First-principles data

silicon carbide (110) [F-43m] covered by AuCu3-type TmIn3(100) by r2SCAN+rVV10 (remark: this method failed a lab check: work of separation) → ideal work of separation (W_sep) 2.52 J/m^2